Calculated properties

| compound | symmetry | system | theory | result |
|---|---|---|---|---|
| NaAgGa$_{2}$O$_{4}$ | P$\bar{3}$m1 | - | HSE06 | atomic volume 11.1 Å^3/atom |
| NaLiMgSnSe4 | P21 | (10-1) surface | r2SCAN+rVV10 | surface energy 0.40 J m⁻² |
| KLi5Nb6O12 | R-3m | - | HSE06 | calculated band gap E$_{g}$ 2.37 eV |
| AlIr$_{2}$O$_{6}$ | P2$_{1}$/c | - | r2SCAN | atomic volume 10.0 Å^3/atom |